DFT results

VN (P-6m2), Zn migration by the vacancy mechanism, on V's site, paired with a vacancy of V | RPBE on r2SCAN geometries (remark: the same calculation in r2SCAN missed its lab check; a structure wasn't relaxed in its final electronic state) | activation energy for diffusion with a frozen-in vacancy concentration 2.00 eV
NTa (P-6m2), vacancy-mediated Fe diffusion, on N's site, paired with a vacancy of N | PBEsol on r2SCAN geometries (remark: the same calculation in r2SCAN missed its lab check; may not be converged with the cell's size; a lower path may be missing) | activation energy for diffusion with a frozen-in vacancy concentration 1.41 eV
AlOs (Pm-3m), vacancy-mediated Ga diffusion, on Al's site, paired with a vacancy of Al | RPBE on r2SCAN geometries (remark: the same calculation in r2SCAN missed its lab check; an upper bound) | activation energy for diffusion with a frozen-in vacancy concentration 3.40 eV
Ti2AlN (P63/mmc), Li migration by the vacancy mechanism, on Al's site, paired with a vacancy of Al | optB86b-vdW on r2SCAN geometries (remark: the same calculation in r2SCAN missed its lab check) | activation energy for diffusion with a frozen-in vacancy concentration 0.84 eV
NV2 (P-31m), vacancy-mediated Ag diffusion, on V's site, paired with a vacancy of V | PBEsol on r2SCAN geometries (remark: the same calculation in r2SCAN missed its lab check) | activation energy for diffusion with a frozen-in vacancy concentration 2.30 eV
ZrB2 (P6/mmm), K migration by the vacancy mechanism, on Zr's site, paired with a vacancy of Zr | optB86b-vdW on r2SCAN geometries (remark: the same calculation in r2SCAN missed its lab check; may not be converged with the cell's size) | activation energy for diffusion with a frozen-in vacancy concentration 5.26 eV
NbC (Fm-3m), Ir migration by the vacancy mechanism, on C's site, paired with a vacancy of C | r2SCAN meta-GGA (remark: this method missed its lab check) | activation energy for diffusion with a frozen-in vacancy concentration 2.73 eV
RuTi (Pm-3m), vacancy-mediated La diffusion, on Ti's site, paired with a vacancy of Ti | r2SCAN meta-GGA (remark: this method missed its lab check; an upper bound) | activation energy for diffusion with a frozen-in vacancy concentration 2.09 eV
RuSi (Pm-3m), vacancy-mediated Co diffusion, on Si's site, paired with a vacancy of Si | r2SCAN meta-GGA (remark: this method missed its lab check; a structure wasn't relaxed in its final electronic state; may not be converged with the cell's size) | activation energy for diffusion with a frozen-in vacancy concentration 3.07 eV
MoP (P-6m2), Sc migration by the vacancy mechanism, on Mo's site, paired with a vacancy of Mo | optB86b-vdW on r2SCAN geometries (remark: the same calculation in r2SCAN missed its lab check; a structure wasn't relaxed in its final electronic state) | activation energy for diffusion with a frozen-in vacancy concentration 3.87 eV
NiAl (Pm-3m), La migration by the vacancy mechanism, on Al's site, paired with a vacancy of Al | r2SCAN meta-GGA (remark: this method missed its lab check) | activation energy for diffusion with a frozen-in vacancy concentration 1.28 eV
Pd2Si (P-62m), vacancy-mediated Ti diffusion, on Pd's site, paired with a vacancy of Pd | RPBE on r2SCAN geometries (remark: the same calculation in r2SCAN missed its lab check) | activation energy for diffusion with a frozen-in vacancy concentration 1.20 eV
CZr (Fm-3m), vacancy-mediated Rh diffusion, on Zr's site, paired with a vacancy of Zr | r2SCAN meta-GGA (remark: this method missed its lab check; a lower path may be missing) | activation energy for diffusion with a frozen-in vacancy concentration 3.47 eV
Ru2Al3 (I4/mmm), Hf migration by the vacancy mechanism, on Al's site, paired with a vacancy of Al | r2SCAN meta-GGA (remark: this method missed its lab check; a lower, disordered structure isn't counted; an upper bound) | activation energy for diffusion with a frozen-in vacancy concentration 1.50 eV
CW (P-6m2), vacancy-mediated Pt diffusion, on C's site, paired with a vacancy of C | r2SCAN meta-GGA (remark: this method missed its lab check; an upper bound) | activation energy for diffusion with a frozen-in vacancy concentration 3.07 eV
C2SiTi3 (P6_3/mmc), vacancy-mediated Y diffusion, on Si's site, paired with a vacancy of Si | RPBE on r2SCAN geometries (remark: the same calculation in r2SCAN missed its lab check) | activation energy for diffusion with a frozen-in vacancy concentration 0.99 eV
Mo3Si (Pm-3n), vacancy-mediated Ta diffusion, on Mo's site, paired with a vacancy of Mo | optB86b-vdW on r2SCAN geometries (remark: the same calculation in r2SCAN missed its lab check; an upper bound) | activation energy for diffusion with a frozen-in vacancy concentration 3.08 eV
Al3Ni2 (P-3m1), vacancy-mediated Zr diffusion, on Al's site, paired with a vacancy of Al | r2SCAN meta-GGA (remark: this method missed its lab check; an upper bound) | activation energy for diffusion with a frozen-in vacancy concentration 0.60 eV
Mo3Al (Pm-3n), Cd migration by the vacancy mechanism, on Mo's site, paired with a vacancy of Mo | RPBE on r2SCAN geometries (remark: the same calculation in r2SCAN missed its lab check; an upper bound) | activation energy for diffusion with a frozen-in vacancy concentration 2.22 eV
TaC (Fm-3m), Hf migration by the vacancy mechanism, on Ta's site, paired with a vacancy of Ta | r2SCAN meta-GGA (remark: this method missed its lab check) | activation energy for diffusion with a frozen-in vacancy concentration 5.57 eV
SiTi (Pnma), vacancy-mediated Cu diffusion, on Si's site, paired with a vacancy of Si, axes b < c < a | PBEsol on r2SCAN geometries (remark: the same calculation in r2SCAN missed its lab check; an upper bound) | activation energy for diffusion with a frozen-in vacancy concentration 2.90 eV
NNb (P-6m2), vacancy-mediated Fe diffusion, on Nb's site, paired with a vacancy of Nb | RPBE on r2SCAN geometries (remark: the same calculation in r2SCAN missed its lab check) | activation energy for diffusion with a frozen-in vacancy concentration 2.17 eV
RhSi (Pnma), Pd migration by the vacancy mechanism, on Si's site, paired with a vacancy of Si, axes b < a < c | RPBE on r2SCAN geometries (remark: the same calculation in r2SCAN missed its lab check) | activation energy for diffusion with a frozen-in vacancy concentration 0.19 eV
AuAl2 (Fm-3m), In migration by the vacancy mechanism, on Al's site, paired with a vacancy of Al | r2SCAN meta-GGA (remark: this method missed its lab check) | activation energy for diffusion with a frozen-in vacancy concentration 0.91 eV
B2Hf (P6/mmm), vacancy-mediated Ti diffusion, on Hf's site, paired with a vacancy of Hf | r2SCAN meta-GGA (remark: this method missed its lab check; may not be converged with the cell's size) | activation energy for diffusion with a frozen-in vacancy concentration 6.30 eV
Si2W (I4/mmm), vacancy-mediated Re diffusion, on W's site, paired with a vacancy of W | RPBE on r2SCAN geometries (remark: the same calculation in r2SCAN missed its lab check; may not be converged with the cell's size; a structure wasn't relaxed in its final electronic state; an upper bound) | activation energy for diffusion with a frozen-in vacancy concentration 6.42 eV
AlCTa2 (P6_3/mmc), vacancy-mediated Y diffusion, starting from Y on Al's site and a vacancy of Al, whose lowest pair has Y moved to Ta's site | optB86b-vdW on r2SCAN geometries (remark: the same calculation in r2SCAN missed its lab check; an upper bound) | activation energy for diffusion with a frozen-in vacancy concentration 0.76 eV
Al3Ti (I4/mmm), vacancy-mediated Sb diffusion, on Al's site, paired with a vacancy of Al | RPBE on r2SCAN geometries (remark: the same calculation in r2SCAN missed its lab check; an upper bound) | activation energy for diffusion with a frozen-in vacancy concentration 0.55 eV
CMo (P-6m2), vacancy-mediated Cr diffusion, on Mo's site, paired with a vacancy of Mo | RPBE on r2SCAN geometries (remark: the same calculation in r2SCAN missed its lab check) | activation energy for diffusion with a frozen-in vacancy concentration 2.89 eV
B2Ta (P6/mmm), vacancy-mediated W diffusion, on Ta's site, paired with a vacancy of Ta | RPBE on r2SCAN geometries (remark: the same calculation in r2SCAN missed its lab check) | activation energy for diffusion with a frozen-in vacancy concentration 5.33 eV
Si2Ti (Cmcm), vacancy-mediated Al diffusion, on Si's site, paired with a vacancy of Si, axes a < c < b | r2SCAN meta-GGA (remark: this method missed its lab check) | activation energy for diffusion with a frozen-in vacancy concentration 0.92 eV
NNb2 (P-31m), vacancy-mediated Ir diffusion, on Nb's site, paired with a vacancy of Nb | RPBE on r2SCAN geometries (remark: the same calculation in r2SCAN missed its lab check) | activation energy for diffusion with a frozen-in vacancy concentration 2.27 eV